Simulation summary

* gaseous acetylacetone (enol) (Hacac), C atom (bonded to O and 2 C; C-O 1.31 Å, C-C 1.38 to 1.49 Å), isolated molecule: r2SCAN on r2SCAN+rVV10 geometries Bader charge of C (ground state) 0.53 e, Bader charge of C (with the core hole, counting its charge) -0.48 e
* non-crystalline SiO₂ carrying 4.1 OH per nm² of surface, C atom (in C7H9O2Si; bonded to 2 C and Si) of the adsorbed product of the step O-SiPh(OMe)2* + H2O → O-SiPh(OH)(OMe)* + MeOH (earlier: SiPh(OMe)3 binds at O-H and loses OMe as MeOH), coverage 0.69 per nm²: r2SCAN on r2SCAN+rVV10 geometries (remark: one small patch, and a learned potential made the glass; the surface is metastable, as it has a lower form; the product may have lower forms) Bader charge of C (ground state) -0.64 e, Bader charge of C (with the core hole, counting its charge) -1.54 e, adsorbate's gain of Bader electrons with the core hole (which overstates the charge transfer) 0.08
* bare (1̄11) surface of monoclinic HfO₂, C atom (bonded to 3 H and C; 1.9 Å above the adsorbate-free surface's top heavy atom; one of 2 alike) of intact adsorbed AlEt3, coverage 0.76 per nm²: r2SCAN on r2SCAN+rVV10 geometries Bader charge of C (ground state) 0.03 e, Bader charge of C (with the core hole, counting its charge) -1.08 e, adsorbate's gain of Bader electrons with the core hole (which overstates the charge transfer) 0.10, range of the initial-state C 1s shifts over the like atoms (highest less lowest) 0.30 eV
* Ir(111) with a quarter monolayer of O adsorbed at fcc hollows in a (2×2) pattern, C atom (bonded to H, 2 C and Ru; one of 9 alike) of intact adsorbed RuCp2, coverage 0.98 per nm²: r2SCAN on r2SCAN+rVV10 geometries (remark: partly dissociated, with a bond stretched by over 18%) Bader charge of C (ground state) -0.03 e, range of the initial-state C 1s shifts over the like atoms (highest less lowest) 0.28 eV
* β-Si₃N₄(0001) termination carrying 6.0 NH₂ + 6.0 NH per nm², C atom (bonded to 3 H and B; one of 3 alike) of intact adsorbed BMe3, coverage 0.67 per nm²: r2SCAN on r2SCAN+rVV10 geometries Bader charge of C (ground state) -0.56 e, Bader charge of C (with the core hole, counting its charge) -1.30 e, adsorbate's gain of Bader electrons with the core hole (which overstates the charge transfer) 0.10, range of the initial-state C 1s shifts over the like atoms (highest less lowest) 0.13 eV
* 0.25 ML O(hcp)/Ru(0001)-(2×2), C atom (bonded to 2 H, C and Si) of intact adsorbed Si(nPr)Cl3, coverage 0.99 per nm²: r2SCAN on r2SCAN+rVV10 geometries (remark: at best metastable, as a reacted form is lower) Bader charge of C (ground state) -0.74 e, Bader charge of C (with the core hole, counting its charge) -1.42 e, adsorbate's gain of Bader electrons with the core hole (which overstates the charge transfer) 0.34
* clean C54-TiSi₂(001) slab, C atom (bonded to H, C and N) of intact adsorbed pyridine, coverage 0.64 per nm²: r2SCAN on r2SCAN+rVV10 geometries (remark: the thin slab distorts; the surface is metastable, as it has a lower form) Bader charge of C (ground state) 0.31 e, Bader charge of C (with the core hole, counting its charge) -0.88 e, adsorbate's gain of Bader electrons with the core hole (which overstates the charge transfer) 0.97
* F–Si(100)(2×1) with one Si–F bond per dimer atom, C atom (in CH3; bonded to 3 H, and to Si of the surface) of reacted GaMe3 (split into C2H6Ga (on Si) and CH3 (on Si)), coverage 0.85 per nm²: r2SCAN on r2SCAN+rVV10 geometries (remark: other products may be lower) Bader charge of C (ground state) -0.58 e, Bader charge of C (with the core hole, counting its charge) -1.41 e, adsorbate's gain of Bader electrons with the core hole (which overstates the charge transfer) 0.24